Relaxed structures from a DFT study of a Ge vacancy near the interface of SiO2 on Ge(001)

They can include metastable forms and reference structures, such as a clean host or a free molecule. Learned potentials proposed many of the starting structures, and made any amorphous part.

A periodic cell (Ge191H8O142Si60, charge -1, net moment 1 μB), relaxed in HSE06:
401
Lattice="11.3532 11.3532 0 -11.3532 11.3532 0 -0.0758 -0.4005 28.642" pbc="T T T"
O -0.026 5.713 0.391
O -5.742 11.237 0.393
O 5.649 11.216 0.402
O -0.069 17.131 0.429
Ge -1.517 10.125 0.642
Ge 9.834 10.137 0.659
Ge -4.433 6.878 0.806
Ge -4.433 18.233 0.809
Ge -1.078 4.392 0.907
Ge -1.084 15.769 0.911
Ge 3.64 3.702 1.066
Ge -6.863 10.062 1.073
Ge 4.507 10.055 1.072
Ge -4.683 12.481 1.065
Ge 6.691 12.479 1.065
Ge -9.367 13.215 1.117
Ge 1.993 13.209 1.106
Ge 3.647 15.054 1.06
Ge 1.136 6.8 1.157
Ge 1.129 18.184 1.188
Ge -2.929 5.483 2.168
Ge -0.191 8.587 2.167
Ge -2.936 16.841 2.181
Ge -0.184 19.988 2.215
Ge 0.051 2.753 2.33
Ge -5.719 8.341 2.329
Ge 5.643 8.338 2.341
Ge -2.924 11.278 2.272
Ge 8.448 11.293 2.301
Ge 0.047 14.102 2.304
Ge 2.708 5.476 2.449
Ge -8.52 11.314 2.399
Ge 2.84 11.297 2.382
Ge -5.912 14.094 2.401
Ge 5.457 14.094 2.388
Ge 2.703 16.828 2.439
Ge -1.555 7.04 3.593
Ge -1.55 18.403 3.598
Ge 4.184 6.945 3.739
Ge -4.276 9.786 3.721
Ge 1.32 9.84 3.661
Ge 7.093 9.783 3.73
Ge -1.471 12.689 3.658
Ge 9.889 12.712 3.701
Ge -4.341 15.481 3.679
Ge 7.016 15.491 3.678
Ge 4.155 18.321 3.723
Ge 1.302 21.282 3.734
Ge 1.31 4.141 3.912
Ge -7.166 12.647 3.918
Ge 4.209 12.631 3.89
Ge 1.31 15.48 3.891
Ge -0.161 5.644 5.135
Ge -2.903 8.373 5.145
Ge 2.729 8.384 5.107
Ge -0.075 11.25 5.105
Ge -2.908 14.075 5.103
Ge 8.448 14.098 5.131
Ge -5.722 16.907 5.15
Ge 5.594 16.909 5.115
Ge -0.147 16.99 5.12
Ge 2.718 19.784 5.105
Ge -0.054 0.031 5.241
Ge -5.702 11.194 5.189
Ge 5.658 11.184 5.188
Ge 2.756 14.05 5.25
Ge -2.87 19.746 5.162
Ge 2.757 2.736 5.298
Ge -4.388 6.996 6.53
Ge -1.47 9.8 6.534
Ge 4.169 9.776 6.544
Ge -1.526 15.529 6.532
Ge 1.313 18.363 6.548
Ge -1.538 4.21 6.577
Ge 4.22 4.155 6.625
Ge 1.339 6.952 6.582
Ge 7.047 6.973 6.555
Ge -7.223 9.835 6.556
Ge 9.895 9.844 6.563
Ge -4.289 12.643 6.563
Ge 1.319 12.625 6.591
Ge 7.056 12.65 6.565
Ge 4.199 15.495 6.58
Ge 1.306 1.495 6.807
Ge -5.804 8.398 7.946
Ge 5.599 8.361 7.948
Ge -0.097 14.092 7.943
Ge -3 5.59 7.954
Ge -0.087 8.374 7.981
Ge -2.889 11.207 7.961
Ge 2.744 11.187 7.974
Ge -8.591 11.28 8.024
Ge 8.477 11.254 7.982
Ge -5.729 14.034 8.002
Ge 5.608 14.055 7.986
Ge -2.921 16.904 7.998
Ge 2.748 16.921 7.956
Ge -0.066 19.778 8.008
Ge 2.699 5.458 8.061
Ge -0.075 3.116 8.278
Ge -4.348 9.784 9.348
Ge -1.469 1.374 9.377
Ge -1.51 6.912 9.375
Ge 4.197 6.919 9.364
Ge 1.337 9.778 9.406
Ge 7.014 9.803 9.36
Ge 4.171 12.611 9.375
Ge -1.484 12.651 9.354
Ge -4.322 15.473 9.411
Ge 1.341 15.48 9.374
Ge 7.016 15.475 9.405
Ge -1.497 18.331 9.405
Ge 4.168 18.325 9.38
Ge 1.338 21.207 9.425
Ge -7.18 12.677 9.467
Ge -0.047 5.186 10.421
Ge 2.609 2.916 10.561
Ge -0.076 -0.034 10.82
Ge 5.59 5.511 10.829
Ge 2.772 8.32 10.762
Ge -8.58 8.406 10.789
Ge -2.948 8.363 10.777
Ge 8.414 8.403 10.809
Ge -5.741 11.192 10.802
Ge -0.084 11.246 10.786
Ge 5.561 11.16 10.795
Ge -2.892 14.03 10.795
Ge 2.751 14.029 10.793
Ge 8.391 13.997 10.819
Ge -0.063 16.897 10.808
Ge 5.574 16.885 10.798
Ge 1.358 6.733 11.966
Ge -1.449 4.024 12.139
Ge -1.542 9.827 12.149
Ge -7.167 15.332 12.148
Ge 1.432 1.365 12.175
Ge -4.37 6.962 12.217
Ge 6.994 6.966 12.225
Ge 4.146 9.741 12.229
Ge -7.173 9.796 12.241
Ge 9.81 9.895 12.175
Ge -4.287 12.574 12.196
Ge 1.336 12.624 12.246
Ge 6.982 12.564 12.203
Ge -1.461 15.424 12.209
Ge 4.181 15.432 12.204
Ge 1.371 18.341 12.185
Ge -0.067 8.32 13.341
Ge 2.797 5.446 13.515
Ge -2.898 5.475 13.498
Ge -0.074 19.844 13.491
Ge -5.697 13.967 13.599
Ge 5.598 13.969 13.611
Ge -2.915 16.847 13.557
Ge 2.777 16.875 13.581
Ge -0.064 2.641 13.664
Ge -5.8 8.364 13.687
Ge 5.553 8.355 13.689
Ge 2.715 11.145 13.656
Ge -8.623 11.204 13.65
Ge -2.932 11.188 13.699
Ge 8.374 11.214 13.705
Ge -0.071 14.023 13.705
Ge -1.431 6.928 14.769
Ge -1.439 18.328 14.797
Ge -4.275 4.043 14.949
Ge 1.318 4.177 15.022
Ge 4.105 6.896 15.037
Ge 1.293 9.636 14.989
Ge -7.173 12.602 15.03
Ge 4.134 12.581 15.039
Ge -4.269 15.389 14.992
Ge -4.394 9.763 15.125
Ge 6.945 9.766 15.142
Ge -1.493 12.587 15.146
Ge 9.842 12.606 15.133
Ge 1.314 15.561 15.06
Ge 4.122 18.286 15.089
Ge 1.334 21.107 15.09
Ge 0.372 6.132 16.185
Ge -2.674 8.41 16.216
Ge 0.362 17.528 16.204
Ge 3.028 2.986 16.283
Ge 2.226 7.807 16.298
Ge 3.017 14.336 16.292
Ge -5.887 16.628 16.31
Ge 5.479 16.63 16.303
Ge 2.226 19.203 16.334
Ge -2.673 19.795 16.253
Ge -2.569 3.049 16.391
Ge -2.543 14.387 16.411
H -1.489 4.126 16.54
Ge -0.353 10.823 16.458
Ge 10.992 10.887 16.494
Ge -5.817 11.235 16.531
Ge 5.516 11.234 16.538
H -1.439 15.441 16.557
O -1.498 9.549 16.831
O 4.254 15.477 16.834
O -1.464 20.915 16.842
O 4.218 4.159 16.869
O -4.728 12.345 17.369
O 6.608 12.35 17.364
O -3.101 7.556 17.692
H 2.519 8.192 17.747
O -3.109 18.957 17.735
O 2.424 2.334 17.828
O -4.954 5.653 17.783
O -0.473 6.027 17.757
O -6.738 10.424 17.835
O 2.432 13.697 17.846
O -4.961 17.042 17.777
O -0.486 17.402 17.77
H 2.524 19.53 17.797
O 4.593 10.448 17.854
O -3.001 2.724 18.086
O -5.636 8.084 18.119
O 5.7 8.113 18.128
O -2.959 14.046 18.106
O -0.07 -0.027 18.196
O -0.029 11.251 18.161
Si -4.428 7.041 18.427
Si 6.908 7.071 18.44
Si -4.289 13.284 18.609
Si 7.041 13.293 18.603
O 1.293 4.516 18.759
O 1.236 15.838 18.774
Si -6.163 9.373 18.927
Si 5.173 9.397 18.944
O -5.432 14.337 19.004
O 5.877 14.315 19.015
Si 2.237 3.269 19.124
Si 2.24 14.639 19.137
Si 0.168 5.589 19.167
Si 0.143 16.944 19.178
O -2.379 10.578 19.337
O 8.967 10.563 19.363
Si -0.775 10.729 19.504
Si 10.568 10.733 19.525
O 3.588 15.356 19.621
O 3.598 3.916 19.662
O -4.92 9.986 19.727
O 6.415 10.009 19.747
O 0.829 6.885 19.88
O -0.277 9.259 19.94
O 7.318 12.455 19.949
O 0.831 18.225 19.894
O -0.253 20.61 19.895
O -4.074 6.986 20.026
O -7.266 8.878 19.98
O 4.071 8.893 19.994
O -4.047 12.441 19.958
O -4.104 18.361 20.043
O -0.927 4.912 20.125
Si -6.253 15.081 20.149
Si 5.069 15.094 20.145
O -0.97 16.29 20.129
Si -3.697 10.891 20.2
Si 7.649 10.905 20.214
O 1.637 2.41 20.355
O 1.708 13.758 20.383
O 5.637 16.536 20.508
O -5.743 16.552 20.494
O -0.479 11.777 20.7
O -0.481 0.381 20.758
Si 0.523 8.183 20.792
Si 0.528 19.543 20.778
O -1.768 2.635 21.218
Si -4.433 5.872 21.155
O -1.8 14.002 21.21
Si -4.467 17.24 21.161
Si -1.74 4.246 21.337
O -3.241 4.804 21.295
O 1.882 8.88 21.327
Si -1.776 15.612 21.339
O -3.277 16.168 21.302
O 1.891 20.238 21.308
Si -7.925 8.404 21.365
Si 3.421 8.405 21.378
O 3.395 6.782 21.51
O 3.396 18.136 21.505
O -6.221 14.307 21.57
O 5.038 14.305 21.558
O -3.481 10.627 21.771
O 7.87 10.652 21.786
Si -0.882 1.451 21.887
Si 1.648 2.901 21.899
O 1.714 4.546 21.852
Si -0.898 12.815 21.854
Si 1.644 14.262 21.921
O 1.708 15.907 21.853
O -0.251 7.66 22.122
O -0.258 19.049 22.111
Si 2.702 5.687 22.491
Si 2.692 17.054 22.492
O 0.393 2.165 22.572
O -4.823 6.402 22.646
O -7.144 9.097 22.601
O 4.205 9.097 22.613
O 0.366 13.534 22.55
O -1.015 4.604 22.745
O 6.498 6.411 22.654
O -1.041 15.969 22.741
O -8.445 13.778 22.772
O 2.866 13.802 22.856
Si -7.073 14.616 22.911
Si 4.249 14.631 22.933
O -1.661 12.013 23.034
Si -3.146 11.406 23.144
O 9.691 12.029 23.074
O 3.905 4.825 23.159
Si 8.204 11.424 23.163
O 3.891 16.199 23.175
O -4.149 12.646 23.392
O 7.199 12.663 23.397
O 1.8 6.562 23.512
O 1.783 17.936 23.499
Si 0.402 7.393 23.586
O -6.47 11.504 23.576
O 4.876 11.518 23.569
Si 0.388 18.771 23.575
Si -6.977 10.014 23.922
Si 4.369 10.028 23.926
O -6.22 14.077 24.147
O 5.138 14.096 24.144
Si -1.413 5.15 24.205
O -2.996 5.361 24.151
Si -4.264 6.328 24.174
Si -5.522 12.63 24.235
Si 5.823 12.642 24.232
Si -1.432 16.525 24.199
O -3.015 16.734 24.152
Si -4.287 17.697 24.179
O 0.658 8.834 24.255
O 0.649 20.207 24.253
O -3.349 10.363 24.355
O 7.993 10.38 24.37
O -0.634 6.538 24.471
O -0.653 17.915 24.454
O -3.791 7.81 24.562
O 7.54 7.827 24.562
O -8.417 10.181 24.616
O 2.926 10.2 24.612
O -5.83 9.394 24.892
O 5.511 9.417 24.907
Si -4.232 9.25 25.121
Si 7.109 9.265 25.133
Si -9.702 9.517 25.316
Si 1.655 9.512 25.314
O -1.117 4.137 25.431
O -5.202 5.735 25.377
O -1.128 15.515 25.426
O -5.219 17.103 25.386
O -5.228 12.376 25.809
O 6.109 12.38 25.807
O -3.039 13.815 26.102
O 8.309 13.805 26.088
O -10.527 10.606 26.192
O 0.818 10.589 26.193
O 2.236 8.341 26.264
O 2.21 19.692 26.271
Si -2.142 3.698 26.607
Si -2.145 15.071 26.607
H -1.724 7.89 26.656
O -3.826 9.31 26.693
O 7.521 9.316 26.704
H -1.715 19.277 26.666
Si -4.807 4.994 26.785
Si -4.469 13.433 26.775
Si 6.883 13.425 26.773
O -5.339 14.816 26.835
O 6.02 14.811 26.846
Si -4.818 16.354 26.789
O -3.179 4.926 26.937
O -3.19 16.291 26.937
Si -2.703 8.519 27.568
Si 8.647 8.529 27.58
Si -10.549 10.887 27.793
Si 0.815 10.874 27.793
Si 2.447 8.368 27.857
Si 2.427 19.732 27.863
O -1.412 3.255 27.966
O -1.397 14.645 27.961
O -5.408 5.771 28.079
O 5.938 5.766 28.091
O -9.698 12.226 28.086
O 1.667 12.215 28.075
O -7.427 8.822 28.233
O 3.946 8.807 28.235
O 7.191 12.837 28.225
O -4.176 12.855 28.235
H 3.922 3.657 28.272
H 3.927 15.014 28.265
O 2.052 6.932 28.434
O -9.903 9.542 28.478
O 1.468 9.531 28.473
O -0.61 11.032 28.53
O 10.726 11.04 28.519
O 2.036 18.3 28.453
O -3.335 7.473 28.6
O -3.334 18.814 28.59

A periodic cell (Ge191H8O142Si60, charge -2), relaxed in HSE06:
401
Lattice="11.3532 11.3532 0 -11.3532 11.3532 0 -0.0758 -0.4005 28.642" pbc="T T T"
O -0.022 5.722 0.389
O -5.74 11.244 0.399
O 5.656 11.23 0.397
O -0.062 17.139 0.426
Ge -1.515 10.132 0.65
Ge 9.829 10.145 0.672
Ge -4.431 6.885 0.811
Ge -4.421 18.243 0.803
Ge -1.073 4.402 0.914
Ge -1.082 15.78 0.913
Ge 3.64 3.709 1.071
Ge -6.864 10.073 1.081
Ge 4.516 10.069 1.071
Ge -4.684 12.49 1.076
Ge 6.695 12.492 1.068
Ge -9.368 13.223 1.122
Ge 1.997 13.226 1.098
Ge 3.651 15.072 1.06
Ge 1.14 6.809 1.159
Ge 1.131 18.192 1.196
Ge -2.923 5.496 2.175
Ge -0.187 8.597 2.171
Ge -2.935 16.848 2.182
Ge -0.182 19.997 2.223
Ge 0.057 2.768 2.34
Ge -5.719 8.349 2.332
Ge 5.654 8.35 2.335
Ge -2.922 11.288 2.278
Ge 8.451 11.31 2.311
Ge 0.05 14.111 2.303
Ge -8.519 11.328 2.41
Ge 2.843 11.317 2.371
Ge -5.913 14.105 2.41
Ge 5.462 14.11 2.39
Ge 2.704 16.837 2.448
Ge 2.713 5.487 2.454
Ge -1.545 7.047 3.601
Ge -1.55 18.41 3.6
Ge 4.193 6.963 3.737
Ge -4.277 9.795 3.728
Ge 7.098 9.794 3.732
Ge 1.33 9.86 3.651
Ge -1.471 12.701 3.663
Ge 9.896 12.726 3.711
Ge -4.348 15.501 3.688
Ge 7.026 15.499 3.685
Ge 4.158 18.329 3.729
Ge 1.304 21.293 3.742
Ge 1.313 4.155 3.924
Ge 4.213 12.643 3.886
Ge -7.171 12.666 3.933
Ge 1.311 15.484 3.896
Ge -2.899 8.381 5.146
Ge 2.724 8.406 5.091
Ge -0.074 11.258 5.101
Ge -2.917 14.084 5.104
Ge 8.466 14.116 5.146
Ge 5.599 16.915 5.119
Ge -0.149 16.993 5.123
Ge 2.719 19.791 5.111
Ge 5.617 5.557 5.162
Ge -0.134 5.677 5.155
Ge -5.705 11.204 5.192
Ge 5.662 11.197 5.189
Ge -2.867 19.753 5.165
Ge -0.046 0.046 5.255
Ge 2.773 2.772 5.321
Ge 2.758 14.054 5.252
Ge -4.379 6.998 6.535
Ge 7.042 6.986 6.549
Ge -1.467 9.809 6.536
Ge 4.177 9.78 6.533
Ge -1.532 15.534 6.534
Ge -1.506 4.223 6.591
Ge 1.415 6.952 6.588
Ge -7.222 9.841 6.561
Ge 9.897 9.852 6.564
Ge 1.321 12.626 6.591
Ge -4.306 12.661 6.573
Ge 7.068 12.657 6.565
Ge 4.203 15.498 6.582
Ge 1.312 18.366 6.551
Ge 4.168 4.243 6.676
Ge 1.319 1.514 6.817
Ge -5.801 8.399 7.946
Ge -0.066 8.368 7.948
Ge -0.1 14.094 7.94
Ge -2.988 5.591 7.956
Ge 5.592 8.36 7.953
Ge -2.897 11.214 7.957
Ge 2.746 11.183 7.969
Ge -8.591 11.284 8.03
Ge 8.476 11.251 7.99
Ge -5.765 14.063 7.99
Ge 5.614 14.056 7.986
Ge -2.933 16.909 7.995
Ge 2.749 16.922 7.957
Ge -0.068 19.78 8.011
Ge 2.518 5.356 8.191
Ge -0.062 3.115 8.319
Ge 4.156 6.888 9.279
Ge -4.346 9.784 9.349
Ge -1.471 1.365 9.377
Ge -1.481 6.908 9.363
Ge 1.337 9.769 9.398
Ge 7.009 9.798 9.351
Ge 4.173 12.607 9.37
Ge -1.487 12.652 9.352
Ge -4.338 15.475 9.407
Ge 1.339 15.48 9.373
Ge 7.025 15.473 9.406
Ge -1.504 18.33 9.403
Ge 4.17 18.325 9.381
Ge 1.334 21.209 9.429
Ge -7.194 12.692 9.475
Ge -0.012 5.154 10.385
Ge 2.534 2.882 10.575
Ge 2.789 8.303 10.731
Ge -0.086 -0.043 10.832
Ge 5.552 5.521 10.796
Ge -8.582 8.403 10.789
Ge -2.934 8.352 10.762
Ge 8.401 8.396 10.808
Ge -5.751 11.194 10.792
Ge -0.083 11.241 10.775
Ge 5.561 11.155 10.793
Ge -2.901 14.032 10.787
Ge 2.752 14.025 10.787
Ge 8.394 13.989 10.823
Ge -0.069 16.895 10.805
Ge 5.578 16.881 10.796
Ge 1.367 6.726 11.942
Ge -1.432 4.02 12.124
Ge -1.541 9.821 12.14
Ge -7.194 15.323 12.115
Ge 1.437 1.323 12.206
Ge 6.973 6.95 12.208
Ge -4.359 6.955 12.211
Ge 4.139 9.729 12.215
Ge -7.173 9.791 12.241
Ge 9.802 9.881 12.176
Ge -4.294 12.573 12.188
Ge 1.336 12.617 12.237
Ge 6.978 12.559 12.202
Ge -1.469 15.42 12.204
Ge 4.182 15.427 12.2
Ge 1.368 18.336 12.183
Ge -0.065 8.306 13.322
Ge 2.792 5.439 13.503
Ge -2.889 5.46 13.486
Ge -2.929 16.842 13.55
Ge -0.077 19.835 13.495
Ge 2.714 11.136 13.647
Ge -5.715 13.97 13.577
Ge 5.595 13.961 13.612
Ge 2.774 16.867 13.578
Ge -0.069 2.624 13.663
Ge 5.548 8.346 13.679
Ge -5.798 8.355 13.678
Ge -8.631 11.172 13.672
Ge -2.936 11.182 13.684
Ge 8.37 11.207 13.707
Ge -0.073 14.015 13.693
Ge -1.431 6.922 14.761
Ge -1.443 18.316 14.794
Ge -4.274 4.039 14.942
Ge 1.312 4.171 15.012
Ge 4.102 6.885 15.028
Ge 1.289 9.624 14.974
Ge -7.178 12.599 15.019
Ge 4.13 12.569 15.039
Ge -4.281 15.378 14.982
Ge -4.396 9.761 15.117
Ge 6.94 9.751 15.136
Ge -1.494 12.576 15.132
Ge 9.835 12.6 15.139
Ge 1.311 15.546 15.055
Ge 4.121 18.278 15.083
Ge 1.331 21.083 15.11
Ge 0.37 6.126 16.178
Ge -2.678 8.405 16.205
Ge 0.359 17.51 16.198
Ge 3.025 2.985 16.273
Ge 2.225 7.8 16.288
Ge 3.014 14.322 16.292
Ge -5.892 16.619 16.308
Ge 5.476 16.621 16.293
Ge 2.223 19.177 16.342
Ge -2.674 19.786 16.251
Ge -2.578 3.042 16.394
Ge -0.356 10.81 16.443
Ge -2.546 14.376 16.392
H -1.496 4.116 16.55
Ge 10.985 10.878 16.496
Ge -5.819 11.238 16.519
Ge 5.515 11.219 16.534
H -1.446 15.435 16.535
O -1.506 9.542 16.835
O 4.255 15.463 16.821
O 4.217 4.15 16.88
O -1.477 20.913 16.852
O 6.611 12.327 17.37
O -4.739 12.352 17.368
O -3.117 7.546 17.678
H 2.516 8.189 17.737
O -3.108 18.948 17.736
O 2.414 2.332 17.819
O -4.97 5.64 17.786
O -0.467 6.026 17.759
O -6.739 10.423 17.826
O -4.965 17.039 17.777
O -0.486 17.393 17.768
H 2.525 19.489 17.808
O 4.592 10.441 17.859
O 2.435 13.697 17.856
O -3.029 2.736 18.091
O -5.653 8.072 18.114
O 5.704 8.11 18.139
O -0.025 11.245 18.146
O -2.943 14.03 18.094
O -0.076 -0.03 18.2
Si -4.441 7.031 18.417
Si 6.91 7.063 18.441
Si -4.28 13.285 18.602
Si 7.027 13.283 18.604
O 1.336 4.546 18.75
O 1.189 15.798 18.81
Si -6.164 9.371 18.915
Si 5.173 9.394 18.95
O 5.84 14.28 19.016
O -5.4 14.357 19.011
Si 2.237 3.267 19.113
Si 2.243 14.638 19.147
Si 0.188 5.594 19.162
Si 0.123 16.939 19.183
O -2.371 10.577 19.339
O 8.964 10.555 19.371
Si -0.768 10.732 19.493
Si 10.566 10.727 19.526
O 3.58 15.403 19.594
O 3.606 3.863 19.686
O -4.907 9.974 19.701
O 6.409 10.011 19.762
O 0.835 6.893 19.884
O -0.265 9.268 19.943
O 0.829 18.214 19.897
O -0.253 20.602 19.892
O -4.087 6.98 20.018
O -7.262 8.893 19.982
O 4.071 8.888 20
O -4.048 12.436 19.95
O 7.322 12.455 19.954
O -4.098 18.352 20.045
O -0.888 4.893 20.126
Si 5.047 15.086 20.138
O -1.016 16.327 20.133
Si -3.697 10.887 20.19
Si 7.647 10.904 20.22
Si -6.236 15.08 20.156
O 1.593 2.425 20.335
O 1.771 13.744 20.41
O 5.659 16.502 20.525
O -5.765 16.568 20.494
O -0.469 11.791 20.681
O -0.481 0.37 20.764
Si 0.528 8.189 20.796
Si 0.528 19.537 20.775
O -1.758 2.634 21.226
Si -4.42 5.866 21.152
O -1.802 14.008 21.19
Si -4.481 17.241 21.165
Si -1.717 4.245 21.337
O -3.21 4.819 21.287
O 1.886 8.884 21.34
Si -1.798 15.617 21.338
O -3.309 16.149 21.319
O 1.892 20.232 21.303
Si -7.922 8.404 21.36
Si 3.425 8.409 21.387
O 3.398 6.786 21.525
O 4.969 14.283 21.543
O 3.403 18.134 21.491
O -6.173 14.32 21.585
O -3.499 10.624 21.765
O 7.874 10.652 21.792
Si -0.903 12.821 21.835
Si -0.872 1.446 21.892
Si 1.648 2.902 21.883
O 1.715 4.547 21.853
Si 1.65 14.262 21.939
O 1.711 15.907 21.856
O -0.249 7.664 22.125
O -0.258 19.051 22.113
Si 2.702 5.685 22.498
O 0.355 13.54 22.54
Si 2.697 17.058 22.484
O 0.406 2.157 22.575
O -4.81 6.401 22.641
O -7.145 9.087 22.603
O 4.21 9.106 22.618
O -0.999 4.604 22.749
O 6.489 6.419 22.657
O -8.427 13.769 22.722
O -1.056 15.965 22.738
O 2.843 13.819 22.921
Si -7.064 14.613 22.904
Si 4.236 14.635 22.942
O -1.67 12.013 23.008
Si -3.155 11.407 23.133
O 9.699 12.028 23.081
O 3.902 4.817 23.164
Si 8.21 11.426 23.166
O 3.898 16.208 23.172
O -4.155 12.647 23.392
O 7.207 12.669 23.392
O 1.796 6.557 23.518
O 1.794 17.946 23.49
Si 0.403 7.397 23.589
O -6.466 11.493 23.579
O 4.878 11.532 23.568
Si 0.394 18.773 23.574
Si -6.973 10.003 23.925
Si 4.369 10.043 23.928
O -2.99 5.353 24.146
O 5.158 14.111 24.132
Si -1.407 5.151 24.207
Si -4.253 6.328 24.171
Si -5.525 12.624 24.24
Si 5.832 12.653 24.228
O -6.238 14.063 24.154
Si -1.435 16.526 24.198
O -3.014 16.754 24.151
Si -4.293 17.707 24.183
O 0.662 8.838 24.255
O -3.346 10.364 24.345
O 0.651 20.207 24.256
O 7.993 10.388 24.377
O -0.638 6.545 24.472
O -0.64 17.907 24.451
O -3.773 7.81 24.554
O 7.528 7.839 24.567
O -8.41 10.171 24.622
O 2.922 10.216 24.607
O -5.821 9.381 24.887
O 5.507 9.436 24.915
Si -4.221 9.247 25.116
Si 7.105 9.277 25.143
Si -9.699 9.515 25.323
Si 1.656 9.523 25.314
O -1.108 4.142 25.435
O -5.194 5.745 25.375
O -1.134 15.51 25.419
O -5.221 17.106 25.387
O -5.225 12.371 25.812
O 6.116 12.392 25.803
O -3.036 13.808 26.105
O 8.316 13.814 26.088
O -10.521 10.609 26.193
O 0.815 10.599 26.189
O 2.244 8.356 26.262
O 2.207 19.689 26.278
Si -2.135 3.705 26.612
Si -2.144 15.068 26.608
H -1.715 7.901 26.663
O -3.816 9.313 26.686
O 7.518 9.329 26.711
H -1.692 19.334 26.655
Si -4.801 5.004 26.786
Si -4.469 13.432 26.778
Si 6.89 13.435 26.772
O -5.339 14.815 26.826
O 6.026 14.821 26.839
Si -4.819 16.354 26.79
O -3.172 4.935 26.934
O -3.191 16.287 26.929
Si -2.696 8.528 27.574
Si 8.654 8.545 27.581
Si -10.552 10.89 27.796
Si 0.813 10.887 27.79
Si 2.451 8.382 27.858
Si 2.428 19.738 27.872
O -1.409 3.263 27.971
O -1.39 14.653 27.96
O -5.403 5.778 28.078
O 5.94 5.761 28.094
O -9.704 12.229 28.09
O 1.66 12.232 28.066
O -7.428 8.841 28.233
O 3.951 8.82 28.233
O 7.195 12.848 28.224
O -4.179 12.862 28.24
H 3.923 3.655 28.274
H 3.932 15.04 28.268
O 2.051 6.947 28.431
O -9.909 9.544 28.48
O 1.473 9.547 28.468
O -0.614 11.039 28.524
O 10.717 11.039 28.508
O 2.048 18.306 28.466
O -3.315 18.781 28.543
O -3.338 7.476 28.593
